Simulation summary

When Al6Se5S [Cm] is calculated with HSE06@PBE, the theoretical minimum vertical band gap is 2.067 eV.